Simulation summary

With r²SCAN, we obtain for Ta substituting for Hf in monoclinic ZrHfO$_{4}$ (space group Pc, monoclinic) (ordered alloy phase) (remark: some electrons of Ta_Hf(-3) may be the host's own) a metastable (-2/-3) CTL above the VBM of 4.26 eV.
With HSE, we obtain for Zr substituting for Hf next to C substituting for O in monoclinic HfO$_{2}$ a metastable (+5/+4) CTL above the VBM of 1.40 eV, a metastable (+5/+4) CTL below the CBM of 4.29 eV, a metastable (+3/+2) CTL above the VBM of 2.93 eV, a metastable (+3/+2) CTL below the CBM of 2.76 eV, a metastable (+2/+1) CTL above the VBM of 2.75 eV and a metastable (+2/+1) CTL below the CBM of 2.93 eV.
Calculations on the O vacancy next to C substituting for O in low quartz (SiO$_{2}$) with PBE0 (remark: the host may rearrange around C_O–v_O(+4); C_O–v_O(+4) may not be converged) yield a metastable (+4/+3) CTL above the VBM of 0.94 eV.
With r²SCAN, we obtain for Si substituting for Al next to Mg substituting for Al in theta-Al$_{2}$O$_{3}$ a metastable (-1/-2) CTL above the VBM of 5.73 eV.